Formula	Space group	Functional	Lattice parameter a [Å]	b [Å]	c-axis lattice parameter [Å]	Density ρ [g/cm^3]	⟨dNN⟩ [Å]
ordered Hf0.25Ti0.75Si	Pmmm	GGA-PBEsol	3.661	4.271	7.608	6.065	2.620